With one-shot HSE06 on r2SCAN+rVV10 orbitals and geometries, we obtain for a free-standing (011) film of 8 cation layers cut from polar orthorhombic (Pca21) HfO2 (polar axis c, with 2 × (OH⁻ added on the positive face and H⁺ added on the negative face) per 37 Å² cell) (remark: not checked against measurements; it may have no barrier to the lower form; sensitive to the arrangement of H; only metastable; the k-mesh can miss a band edge) an electron affinity (EA) based on the bulk conduction band edge, on the face with positive polarisation charge of 0.63 eV and an E_vac − E_CBM(bulk) at the negative polar face of -0.08 eV.
Calculations on a t-ZrO2 (100) slab in vacuum (P42/nmc, 8 cation layers) (indexed on a 3.6 × 3.6 × 5.2 Å cell, with 1 H2O taken up on each face per 37 Å² cell) with r2SCAN+rVV10 (remark: not checked against measurements; it may have no barrier to the lower form; sensitive to the arrangement of H; only metastable; the k-mesh can miss a band edge) yield an Eea relative to the bulk conduction-band edge (mean of both sides) of 2.17 eV.